Computed values

Formula & Case & Method & Remark & s-projected atomic spin population (PAW sphere) [electrons] & α minus β p-electron population in the atom's PAW sphere [electrons] & on-site d spin population (PAW sphere) [electrons] \\
\hline
reduced-density amorphous InGaZnO4 (ρ = 5.24 g cm⁻³) & In atom (neighbours O at 2.06, 2.07, 2.21 and 2.45 Å; H at 1.90 Å; nearest metal Zn at 2.80 Å; 1.9 Å from the defect) at an O vacancy holding one H (charge 0; as H on metal; the missing O was bonded to 1 In and 2 Zn; nearest metals Zn at 1.9 Å, In at 2.4 Å, Zn at 2.9 Å, Ga at 3.1 Å and Ga at 3.4 Å) & HSE06 on r²SCAN geometries & a learned potential made the glass; the structure isn't a minimum in HSE06; this form is never the stable one in HSE06 & 0.012 & 0.012 & 0.003 \\